compound, system, method, remark, base-10 logarithm of the unimolecular rate constant from the adsorbed state in s⁻¹ at 250 °C
a-SiO₂ with an OH site density of 4.1 sites/nm², "reaction O-[C4H12NSi]* + Mo(NtBu)2(NMe2)2 → O-Mo(NtBu)2(NMe2)* + [C4H12NSi]NMe2 (Mo(NtBu)2(NMe2)2 = bis(tert-butylimido)bis(dimethylamido)molybdenum) at a full inhibitor layer of bis(dimethylamino)dimethylsilane (bound by SiMe2(NMe2)2 + H* → SiC4H12N* + C2H7N; 2.1 per nm²), in-plane cell area 1.45 nm², pressure of the gas 10 Pa", transition-state theory on ωB97M-V//r2SCAN+rVV10, "not checked against measurements; from a constrained structure, not a true saddle; one patch of a glass that a learned potential made; the slab has a lower form; with estimated vibrations", -9.4
a-Al₂O₃ with an OH site density of 7.2 sites/nm², "reaction [C4H12NSi]* + Mo(CO)6 → [C4H12NSi]Mo(CO)5* + CO at a full inhibitor layer of bis(dimethylamino)dimethylsilane (bound by SiMe2(NMe2)2 + H* → SiC4H12N* + C2H7N; 1.8 per nm²), in-plane cell area 1.11 nm², pressure of the gas 10 Pa", transition-state theory on ωB97M-V//r2SCAN+rVV10, not checked against measurements; an unconfirmed saddle; one patch of a glass that a learned potential made; the slab has a lower form; with estimated vibrations, -6.7
"hydroxylated monoclinic ZrO2(-111), with 4.5 bridging OH per nm²", "reaction [C4H9S]* + HfCl4 → Cl* + [C4H9S]HfCl3 at a full inhibitor layer of butanethiol (bound by BuSH + OH* → C4H9S* + H2O; 3.0 per nm²), less one molecule per cell,, 1.33 nm² cell, gas at 10 Pa", transition-state theory on HSE06-D3(BJ)//r2SCAN+rVV10, "not checked against measurements; from a constrained structure, not a true saddle; the products lie above the transition state; the top may be a constrained point on the way into the layer; with estimated vibrations", -3.6
"amorphous Si₂N₂O functionalized with NH₂ at 1.7/nm², OH at 3.4/nm² and NH at 3.4/nm²", "reaction O-H* + HfCl4 → O-HfCl3* + HCl at a full inhibitor layer of (dimethylamino)trimethylsilane (bound by SiMe3(NMe2) + H* → SiC3H9* + C2H7N; 2.5 per nm²), in-plane cell area 1.18 nm², pressure of the gas 10 Pa", transition-state theory on HSE06-D3(BJ)//r2SCAN+rVV10, "not checked against measurements; from a constrained structure, not a true saddle; its edge-sharing tetrahedra may be unusually reactive; one patch of a glass that a learned potential made; the slab has a lower form; with estimated vibrations", -8.1
(2×1)-O/Mo(110) with 1/2 ML of O at 3-fold sites, "reaction SiMe3(NMe2) → SiMe3* + NMe2* (SiMe3(NMe2) = (dimethylamino)trimethylsilane), in-plane cell area 1.12 nm², pressure of the gas 10 Pa", transition-state theory on rev-vdW-DF2//r2SCAN+rVV10, this method missed its lab check on sticking probabilities, 6.4
"amorphous Si₃N₄, surface groups: 4.3 NH₂/nm² + 4.3 NH/nm²", "reaction N-H* + Ru(EtCp)(dmpd) → N-Ru(dmpd)* + EtCpH (Ru(EtCp)(dmpd) = (2,4-dimethylpentadienyl)(ethylcyclopentadienyl)ruthenium) at a full inhibitor layer of acetylacetone (enol) (bound by Hacac + NH2* → C5H7O2* + NH3; 3.4 per nm²), in-plane cell area 1.16 nm², pressure of the gas 10 Pa", transition-state theory on optB88-vdW//r2SCAN+rVV10, "not checked against measurements; from a constrained structure, not a true saddle; its edge-sharing tetrahedra may be unusually reactive; one patch of a glass that a learned potential made; the slab has a lower form; with estimated vibrations", -76.7
a-HfO₂ with an OH site density of 6.7 sites/nm², "reaction Hf(NMe2)4 → HfC8H24N4(H)* (in which the surface's O-H bond parts, with what it took from the surface in brackets; Hf(NMe2)4 = tetrakis(dimethylamido)hafnium) at a full inhibitor layer of chlorotrimethylsilane (bound by SiMe3Cl + H* → SiC3H9* + HCl; 2.5 per nm²), less one molecule per cell,, in-plane cell area 1.19 nm², pressure of the gas 10 Pa", transition-state theory on HSE06-D3(BJ)//r2SCAN+rVV10, not checked against measurements; one patch of a glass that a learned potential made; with estimated vibrations, 7.1
a-TiO₂ with an OH site density of 4.1 sites/nm², "reaction Mo(MeCp)(CO)2(NO) → Mo(MeCp)(CO)(NO)* + CO (Mo(MeCp)(CO)2(NO) = dicarbonyl(methylcyclopentadienyl)(nitrosyl)molybdenum), in-plane cell area 1.46 nm², pressure of the gas 10 Pa", transition-state theory on HSE06-D3(BJ)//r2SCAN+rVV10, r2SCAN+rVV10 missed its lab check on sticking probabilities; one patch of a glass that a learned potential made; with estimated vibrations, -2.2
bare Cu(111) surface, "reaction Ru(EtCp)(dmpd) → Ru(EtCp)* + dmpd* (Ru(EtCp)(dmpd) = (2,4-dimethylpentadienyl)(ethylcyclopentadienyl)ruthenium), in-plane cell area 0.88 nm², pressure of the gas 10 Pa", transition-state theory on optB88-vdW//r2SCAN+rVV10, r2SCAN+rVV10 missed its lab check on sticking probabilities; a higher saddle may lie on the way; a structure isn't fully relaxed; crowded by its periodic images; the saddle covers only part of the step; with estimated vibrations, -1.1
bare Ru(0001) surface, "reaction [C2H5O]* + HfCl4 → Cl* + [C2H5O]HfCl3 at a full inhibitor layer of ethanol (bound by EtOH → C2H5O* + ½ H2; 5.7 per nm²), in-plane cell area 1.57 nm², pressure of the gas 10 Pa", transition-state theory on rev-vdW-DF2//r2SCAN+rVV10, "not checked against measurements; a lower path may exist; from a constrained structure, not a true saddle; the top may be a constrained point on the way into the layer; with estimated vibrations", 10.5
amorphous MoO₃ with 4.1 × 10¹⁴ OH/cm² (model of Mo native oxide), "reaction O-H* + Mo(cht)(CO)3 → O-Mo(CO)3(cht·H)* (Mo(cht)(CO)3 = tricarbonyl(cycloheptatriene)molybdenum), in-plane cell area 1.46 nm², pressure of the gas 10 Pa", transition-state theory on optB88-vdW//r2SCAN+rVV10, r2SCAN+rVV10 missed its lab check on sticking probabilities; an electron probably moves on adsorption; its electronic state is in doubt; one patch of a glass that a learned potential made; with estimated vibrations, -7.5
clean (100) surface of TiN, "reaction Mo(PhEt)2 → Mo(PhEt)* + PhEt* (Mo(PhEt)2 = bis(ethylbenzene)molybdenum) at a full inhibitor layer of 3-hexyne (bound by hexyne → C6H9* + ½ H2; 2.8 per nm²), less one molecule per cell,, in-plane cell area 1.78 nm², pressure of the gas 10 Pa", transition-state theory on optB88-vdW//r2SCAN+rVV10, "not checked against measurements; from a constrained structure, not a true saddle; the inhibitors move aside, over an unknown barrier; with estimated vibrations", -2.9
bare W(110) surface, "reaction Hf(OtBu)4 → Hf(OtBu)3* + OtBu* (Hf(OtBu)4 = tetrakis(tert-butoxo)hafnium) at a full inhibitor layer of butylphosphonic acid (bound by BuPO3H2 → PC4H10O3* + ½ H2; 5.4 per nm²), less one molecule per cell,, in-plane cell area 1.48 nm², pressure of the gas 10 Pa", transition-state theory on optB88-vdW//r2SCAN+rVV10, "not checked against measurements; a surface atom is drawn up, over an unknown barrier; from a constrained structure, not a true saddle; the inhibitors move aside, over an unknown barrier; the reference layer relaxed to a lower form; with estimated vibrations", -89.9